Simulation summary

Task: estimate the hybrid DFT (HSE06) result for the Al$_\text{C}$ defect in silicon carbodiimide nitride (space group Aea2, No. 41) (μ$_i$ = μ$_i$(pure element) for every species) (remark: not checked against measurements).
Answer: formation energy with Fermi level at valence band top (charge -3) 13.90 eV

Q: What does r2SCAN ΔSCF on HSE06 geometries give for a Si atom (bonded to 4 O at 1.59 to 1.71 Å; 2.1 Å from the defect's centre; 1.6 Å into the amorphous SiO2 from the interface) at an O vacancy (charge +2; 0.3 Å into the amorphous ZrO2 from the interface) in a stack of amorphous SiO$_2$ capped with amorphous ZrO$_2$ (remark: atoms' shifts narrowly missed their lab check; one small model of the interface; includes a wider rearrangement of the stack; atoms move off their sites; the frozen core made Si's shifts 12% too large in test molecules)?
A: The core-level Si 2p binding-energy shift (relative to the mean line inside the amorphous SiO2 without the defect) is 1.36 eV.

Q: What does RPBE give for diffusion of the interstitial H along the (10-12) twin boundary in WC-type TaN (remark: not checked against measurements)?
A: The segregation energy from the same defect in bulk TaN (negative if bound) is -1.22 eV.

Task: estimate the r2SCAN with semicore states result for an O atom (bonded to 4 Zn at 1.95 to 2.03 Å) in amorphous gallium zinc oxide with an atomic Ga:Zn ratio of 1:2 (no defects, quench #6) (remark: such values missed their lab check; a learned potential made the glass).
Answer: quadrupole coupling C_Q of ¹⁷O -1.51 MHz

Q: What does r2SCAN with HSE06 band edges give for the La$_\text{Hf}$ defect in t-hafnia (best-case growth conditions for incorporation, μ_La = -8.22 eV and μ_Hf = -9.07 eV with the elemental standard states as zero) (remark: not checked against measurements)?
A: The formation energy with Fermi level at valence band top (charge +1) is 1.19 eV.

Q: What does DFT (r2SCAN) give for an O atom (bonded to 2 In, 1 Ga and 1 Zn; 3.57 Å from the defect) at an O vacancy with one H 2.9 Å away (charge -1; as H on metal; the missing O was bonded to 3 In; the metals nearest to the vacant site are In at 1.9 Å, In at 1.9 Å, In at 2.0 Å, Zn at 2.9 Å and Ga at 3.5 Å) in a-InGaZnO$_4$ (cooling rate 3 K/ps) (remark: such values missed their lab check; a learned potential made the glass; metals trap two of the electrons, and in HSE06 such forms are almost never as stable as charge +1; includes a lasting rearrangement of the glass)?
A: The quadrupole coupling C_Q of ¹⁷O is -2.55 MHz and the field-gradient asymmetry η is 0.33.

Q: What does r2SCAN on HSE06 geometries give for the Ca$_\text{Ga}$ defect in α-gallium nitride (charge +1, spin 1, about Cs symmetry, nucleus: N with 4 Ga at 1.93 to 1.96 Å, 2.91 Å from the atom with the most spin, mean of 2 alike)?
A: The quadrupole coupling eQVzz/h of ¹⁴N is 0.36 MHz and the net spin on the atom (in its Voronoi cell) is 0.066 electrons.

Q: What does RPBE on r2SCAN geometries give for the Pd$_\text{Al}$ defect in Ta$_2$AlC (space group P6$_3$/mmc, No. 194) (remark: not checked against measurements)?
A: The solution energy (against bulk Pd and bulk Al) is 0.10 eV.